## La2Ge2S [R-3m, No. 166]
r2SCAN results
volume per atom: 24.8 Å³/atom

## Y4Ge2N [I4/mmm, No. 139]
r²SCAN+SOC results
volume per atom: 22.8 Å³/atom